First-principles data

- gaseous Zn(SiMe3)2, name: bis(trimethylsilyl)zinc: ωB97M-V without VV10//ωB97X-D3(BJ) (remark: not checked against measurements) mean static electronic polarizability 25.2 Å³
- the gas-phase dissociative ionization e⁻ + SrCp2 → SrCp + Cp⁺ + 2 e⁻: r²SCAN-D4//ωB97X-D3(BJ) (remark: not checked against measurements) thermochemical threshold energy at 0 K 11.88 eV
- polar orthorhombic (Pca21) Hf0.5Zr0.5O2 with Al on 12.5% of the cation sites, Ce on 6.25% of the cation sites and compensating vacancies on 3.12% of the O sites, stress-free, one quasi-random Hf13Zr13Al4Ce2O62 cell, single domain, axis 1 the long one and 3 along the polarization as counted from fluorite: r2SCAN (remark: not checked against measurements; the polar phase is strongly distorted) elastic constant C11 279 GPa, elastic constant C22 334 GPa, elastic constant C33 346 GPa, elastic constant C23 108 GPa, elastic constant C13 80 GPa, elastic constant C12 104 GPa
- the reaction cyclo[CCCCHCHCH]* → CCHCHCHCC* on Ru(10-15): rev-vdW-DF2 (remark: not checked against measurements) reaction energy (each species adsorbed separately) -1.06 eV
- gas-phase dissociative electron attachment e⁻ + SiCpCl → SiCp + Cl⁻: r²SCAN-D4//ωB97X-D3(BJ) (remark: not checked against measurements) thermochemical threshold energy at 0 K 0.89 eV
- P42/nmc tetragonal Hf0.5Zr0.5O2 containing 6.25% tin on the metal sites, 0 GPa, Hf15Zr15Sn2O64 quasirandom supercell, single configuration: r²SCAN+rVV10 (remark: not checked against measurements) mean optical permittivity 4.90
- AlSb (aluminum antimonide) in F-43m, interstitial zinc atom: r²SCAN+rVV10 with HSE06 band edges (remark: a lower state may be missing; such peaks were too low in GaN) emission peak if radiative (electron capture at charge +1) 1.06 eV
- Au adatom on a freestanding 1T-phase HfS2 monolayer: r²SCAN+rVV10 (remark: depends on the cell's size; not checked against measurements) formation energy when neutral (from fcc Au) 2.48 eV
- β-gallium oxide in C2/m, magnesium-on-gallium substitution neighboring an interstitial hydrogen atom, charge +1, spin 1/2, on the Ga site with 6 O at a mean 2.00 Å, about C1 symmetry, nucleus: Ga with 4 O at 1.80 to 1.92 Å, 1.92 Å from the atom with the most spin: HSE06 (remark: the isotropic part lacks core polarization) principal ⁶⁹Ga hyperfine value (smallest in size) -71.8 MHz, principal ⁶⁹Ga hyperfine value (middle in size) -76.8 MHz, principal ⁶⁹Ga hyperfine value (largest in size) -79.9 MHz
- scission of surface-bound Al(C2H5)3 into surface-bound Al(C2H5)2 and C2H5 on the Al/Ni termination of NiAl(110): r²SCAN+rVV10//rev-vdW-DF2 (remark: the same calculation in rev-vdW-DF2 missed its lab check) activation barrier from the adsorbed reactant 0.19 eV, energy of the transition state relative to the gas-phase reactant -1.18 eV
- splitting of chemisorbed MoO2Br2 into adsorbed MoOBr2 and an oxygen adatom on Si-terminated Mo3Si(110): harmonic transition-state theory on rev-vdW-DF2 (remark: this method missed its lab check on barriers; it probably has a faster way to split) log10 of the forward rate constant in s⁻¹ (200 °C) 5.3, log10 of the forward rate constant in s⁻¹ (300 °C) 6.7, log10 of the forward rate constant in s⁻¹ (400 °C) 7.7, log10 of the backward rate constant in s⁻¹ (300 °C, per site at unit coverages) 6.8, log10 of the reaction probability per collision from the gas (300 °C) 0.0
- single Mo adatom at a densely packed step edge of W(110): PBEsol energy at the step's foot relative to the terrace -0.524 eV
- 4L-MoS2 in the AbA-BcB-AbA-BcB configuration, stacking listed bottom to top, anions in uppercase, under an out-of-plane electric field D/ε0, positive pointing up, fixed atomic positions, step = top minus bottom vacuum potential, excluding the drop of the applied field itself: r²SCAN+rVV10 (remark: not checked against measurements) electrostatic potential step at 2 V/nm 4058.4 mV
- a shorted capacitor of tetragonal (P4mm) BaTiO3 (001) between Al(001) electrodes, 16 cation planes thick, ending in TiO2 below and BaO above, fcc Al strained to fit the film, abrupt single-domain model, polarized away from the top interface: PBEsol on r²SCAN+rVV10 geometries (remark: not checked against measurements; an electrode reconstructed; carriers spilled into the film in r2SCAN+rVV10, so barriers and fields reflect a pinned band edge, not the interface) out-of-plane electric field in the film (negative if it opposes the polarization) 1.0 MV/cm
- bixbyite indium oxide in Ia-3, iron-on-indium substitution, S6 In site, q = 0, 5 unpaired spins, 1×10²⁰ defects/cm³: HSE06 (partly with r²SCAN force constants) + T-matrix and Boltzmann transport (remark: the same calculation in r2SCAN missed its lab check; leaves out scattering by the defect's spin or reorientation) mean phonon-defect scattering rate from the mass change alone (0.5 THz) 0.0038 ns⁻¹, mean phonon-defect scattering rate from the mass change alone (1 THz) 0.059 ns⁻¹, mean phonon-defect scattering rate from the mass change alone (1.5 THz) 0.29 ns⁻¹, mean phonon-defect scattering rate from the mass change alone (2 THz) 0.98 ns⁻¹, mean phonon-defect scattering rate from the mass change alone (3 THz) 9.6 ns⁻¹, mean phonon-defect scattering rate from the mass change alone (4 THz) 22 ns⁻¹
- baddeleyite-type hafnium oxide, gold-on-hafnium substitution, net magnetization 1 μB (q = 0), 0 μB (q = -1): HSE06 (remark: one charge is never the lowest (negative U)) transition level above valence band (0/-1) 1.13 eV, transition level below conduction band (0/-1) 4.59 eV
- gas-phase reaction CH3Br → CH3 + Br: a collision-limit estimate on CCSD(T)//PBE0-D3(BJ) with Lindemann falloff (remark: not checked against measurements) log10 of an upper bound on the rate constant in s⁻¹ (300 °C, in 100 Pa of N2) -13.7
- the reaction MoH2Cp2* + O* → MoH2(Cp)* + cyclo[CH(O)CHCHCHCH]* on Mo(110): rev-vdW-DF2 (remark: this method missed its lab check; a lower minimum lies just before the saddle) activation barrier from the separately adsorbed reactants 0.92 eV
- zero-bias MIM junction of FE Hf0.5Zr0.5O2(001) (Pca2_1) with W(110) on both sides, 8 cation planes thick, ordered alloy, bcc W strained to fit the film, abrupt single-domain model, polarization counted from cubic fluorite, with 1/2 O added and 1/2 H added for each outermost cation at its top interface, polarized toward the top interface, at the interface that the polarization points toward: r²SCAN+rVV10 (remark: not checked against measurements) greatest height of the film's O beyond its outermost cations 1.45 Å
- the gas-phase reaction GeMe3(iPr) → GeHMe3 + propene: transition-state theory on PBE0-D3(BJ) (remark: not checked against measurements) log10 of the high-pressure rate constant in s⁻¹ (200 °C) -29.2, log10 of the high-pressure rate constant in s⁻¹ (300 °C) -21.8, log10 of the high-pressure rate constant in s⁻¹ (400 °C) -16.5
- low-density a-InGaZnO4 (ρ = 4.75 g/cm³), O atom (bonded to 2 In and 1 Zn; 3.76 Å from the defect) at an O vacancy holding two H (charge 0; as two H on metals; the missing O was bonded to 2 In, 1 Ga and 1 Zn; nearest metals In at 2.0 Å, Ga at 2.3 Å, In at 2.5 Å, Zn at 2.5 Å and Zn at 3.4 Å): r2SCAN (remark: such values missed their lab check; a learned potential made the glass) quadrupole coupling C_Q of ¹⁷O 4.91 MHz, field-gradient asymmetry η 0.72
- amorphous oxide with a metal composition of In:Ga:Zn = 10:1:1, Ga atom (bonded to 4 O; 3.84 Å from the defect) at an O vacancy (charge 0; the missing O was bonded to 3 In; nearest metals In at 1.4 Å, In at 2.1 Å, In at 2.2 Å, In at 3.2 Å and In at 3.6 Å): HSE06 on r²SCAN geometries (remark: such values missed their lab check; a learned potential made the glass) quadrupole coupling C_Q of ⁷¹Ga -11.2 MHz
- antipolar o-ZrO2 (100) film (Pbca, freestanding, 3 cation layers thick), orientation given in the axes of a 10.1 × 5.3 × 5.1 Å cell, both faces clean: one-shot HSE06 on r²SCAN+rVV10 orbitals and geometries (remark: not checked against measurements; it may have no barrier to the lower form; only metastable) surface energy (mean of both faces) 2.03 J/m², energy relative to the bulk monoclinic (P21/c) phase 1184.5 meV per cation
- TiSi2 (titanium disilicide) in Fddd, interstitial oxygen atom, a < b < c: PBEsol + defect scattering theory (remark: not checked against measurements) residual resistivity in the dilute limit (averaged over directions) 15.2 μΩ cm per at.%